Simulation summary

According to transition-state theory on r2SCAN+rVV10, the reaction O-H* + HfI4 → O-HfI3* + HI on amorphous HfO2 with 6.7 OH per nm² (1.19 nm² cell, gas at 10 Pa) (remark: this method missed its lab check on sticking probabilities; one patch of a glass that a learned potential made; with estimated vibrations) has a log10(r_net / s⁻¹) per site at 150 °C, competing reactions neglected of 3.8, a log10(r_net / s⁻¹) per site at 250 °C, competing reactions neglected of 3.9, a log10(r_net / s⁻¹) per site at 350 °C, competing reactions neglected of 3.9 and a log10(r_net / s⁻¹) per site at 450 °C, competing reactions neglected of 3.9. At the harmonic transition-state theory on r2SCAN+rVV10//rev-vdW-DF2 level, the step SiH₄* + Cl* → SiH₃* + HCl* on Mo(110) with a preadsorbed Cl coverage of 8.9 nm⁻² (slab cell with a surface area of 1.12 nm²) (remark: the same calculation in rev-vdW-DF2 missed its lab check on clean surfaces' barriers; the layer rearranges into a higher form than its reference, and a lower one may exist; a lower path, on which other bonds change too, may exist; only an estimate, as no saddle converged) shows a log10 of the reverse rate constant in s⁻¹ at 300 °C, per site at unit coverages of 1.0. At the r2SCAN+rVV10 level, Hf₀.₅Zr₀.₅O₂ in the polar orthorhombic (Pca2₁) phase with anion-site N (3.12%) and compensating vacancies on 1.56% of the O sites (fully relaxed, single Hf₁₆Zr₁₆O₆₁N₂ SQS) shows a mean Bader charge on Hf atoms of 2.72 e, a mean Bader charge on Zr atoms of 2.67 e, a mean Bader charge on O atoms of -1.36 e and a mean Bader charge on N atoms of -1.71 e. At the PBEsol on rescaled r2SCAN geometries level, an isolated 1.87 nm thick (110) slab of cubic Ta in Im3̄m, no. 229 (number of atomic layers: 8, T: 300 K, transport axis: [001]) (remark: not checked against measurements) shows a ballistic-limit G/W of 40.7 G₀/nm, a Sharvin conductance per unit cross section GSh/A of 1.70 ×10¹⁵ S/m², a conductance per unit cross section relative to bulk in the ballistic limit of 0.918 and a conductivity relative to bulk at the same constant relaxation time of 0.830. According to DFT-r2SCAN, an In atom (bonded to 5 O and 1 H; to 6 O without the defect; 2.28 Å from the defect) at an O vacancy holding one H (charge +1; as H on metal; the missing O was bonded to 1 In, 1 Ga and 2 Zn; nearest metals Zn at 1.9 Å, Zn at 1.9 Å, In at 2.3 Å, Ga at 2.9 Å and Ga at 3.6 Å) in amorphous In-Ga-Zn oxide (In:Ga:Zn = 1:1:2) (remark: not checked against measurements; a learned potential made the glass; without the cell's charged background, about 0.2 eV higher per unit of positive charge; with the core hole its sign may differ) has an In 1s BE shift (initial state only) vs. mean In BE of the defect-free film of 0.22 eV and a ΔEB(In 1s, initial state) with respect to the same site in the defect-free cell of 0.45 eV. At the transition-state theory on RPBE with PBEsol's prefactor level, a lone rhodium adatom at a B step on Rh(111) whose edge has aluminum in every second site (remark: the same calculation in r2SCAN+rVV10 missed its lab check on barriers; the adatom is metastable, as it's lower once it enters or rearranges the surface; the added element's arrangement is assumed) shows an edge-diffusion jump rate per path along the base of the step at 25 °C of 68 s⁻¹, an edge-diffusion jump rate per path along the base of the step at 100 °C of 8100 s⁻¹, an edge-diffusion jump rate per path along the base of the step at 250 °C of 1.9e+06 s⁻¹ and an edge-diffusion jump rate per path along the base of the step at 400 °C of 3.9e+07 s⁻¹. According to rev-vdW-DF2, the reaction W(CO)6* → W(CO)5* + CO* on Si-terminated tetragonal WSi2(112) (remark: the barrier may be far too high, as the path may not begin at the reactant's lowest pose) has a TS W···C distance (bond cleavage) of 2.74 Å, an imaginary frequency of the transition state (magnitude, rigid slab) of 7 cm^-1, a net QTAIM charge on the adsorbate in the transition state of -1.85 e and a ZPVE correction to the forward barrier height of -0.01 eV. According to scalar-relativistic LDA, the Cl–Pb pair (neutral atoms, isolated) (pair energy minus the sum of the isolated-atom energies, lowest state found) (remark: not checked against measurements; lacks spin-orbit coupling, which matters here) has an E_int at R = 1 Å of 163.3 eV, an E_int at R = 1.1 Å of 107.5 eV, an E_int at R = 1.2 Å of 71.22 eV, an E_int at R = 1.3 Å of 46.84 eV, an E_int at R = 1.4 Å of 30.13 eV and an E_int at R = 1.5 Å of 18.60 eV. At the LAK with a full core hole on r2SCAN geometries level, an O atom (of a hydroxyl; neighbours Ga at 1.87 Å (which has 4 O), Zn at 2.00 Å (4 O); H at 0.989 Å; 0.99 Å from the defect) at interstitial H (charge +1; as a hydroxyl; nearest metals Ga at 2.3 Å, Zn at 2.4 Å, Zn at 2.5 Å, Ga at 2.6 Å and Zn at 3.2 Å) in amorphous InGaZnO4 (cooled at 3 K/ps) (1 eV broadening, energy scale calibrated to ZnO's measured peak) (remark: not checked against measurements; a learned potential made the glass) shows a X-ray absorption cross-section σ at O K-edge peak 1 of 3 of 1.17 Mb, an absolute height of the 2nd of 3 peaks in the oxygen K-edge absorption spectrum of 1.17 Mb and a photoabsorption cross-section σ at the 3rd of 3 O K-edge peaks of 0.41 Mb. At the ωB97M-V/C-PCM//B3LYP-D4 with no outer waters level, the aqueous half-reaction [RuO2F(OH)2]⁻ + H2O + 2 H⁺ + 2 e⁻ ⇌ [RuF(OH)4(H2O)]⁻ (remark: the same calculation in ωB97M-V/SMD missed its lab check; a closed shell was kept, though an open one is lower) shows a standard reduction potential E° versus the standard hydrogen electrode of 1.11 V. At the ωB97M-V/SMD//B3LYP-D4 level, the first intermediate in the aqueous cleavage of the Ge-Si bond of Ge(SiH3)(OH)2-SiH3 (a cluster model of SiGe) by HF with H3O⁺ (3 further explicit waters, etchant at 1 mol/L, its parts already together, associative path; at this point: adduct) shows a Ge-Si Wiberg bond order (bond to the leaving group) of 0.94, a net atomic charge of the germanium centre from intrinsic atomic orbitals of 0.89 e, an intrinsic atomic orbital (IAO) charge of the departing silicon of 0.43 e and a Wiberg bond index of the newly formed Ge–F bond of 0.52. At the r2SCAN+rVV10//rev-vdW-DF2 level, C–H bond scission in C5H6* to give C5H5* and H* on Ru(0001) (remark: not checked against measurements) shows a reaction energy with each species adsorbed separately of -0.73 eV.